[rev-vdW-DF2] LaRuSi (#129): formation energy = -0.77 eV/atom
[r2SCAN] lithium metaphosphate (#91): net magnetic moment = 0.00 μB/atom
[r2SCAN] As6CsMo3Rb2Re3 (#38), no spin: computed least direct gap = 0.36 eV
[r²SCAN+rVV10] BaBr4Zn (#88): density = 4.50 g/cm³, energy above competing phases = 18 meV/atom, cohesive energy = 3.41 eV/atom
[HSE06] F3KPd (#62): computed band gap = 3.72 eV
[PBEsol against the same structure] chromium borate (#62), compare: structure: energy in PBEsol above the lower structure in its try's report = 49 meV per atom
[r2SCAN] Al3Ni2PdZr3 (#189): bulk modulus = 147 GPa
[r²SCAN+rVV10] BeCaHP (#156): net magnetic moment = 0.00 μB/atom